DFT results

According to GGA-PBEsol, tetragonal CaGe2N2Sr in P4mm, tetragonal ((1,1) superlattice) has a mean atomic volume of 16.9 Å³ per atom.
According to GGA-PBEsol, tetragonal Al2Te3 in I4_1md, tetragonal has a mean atomic volume of 34.7 Å³ per atom.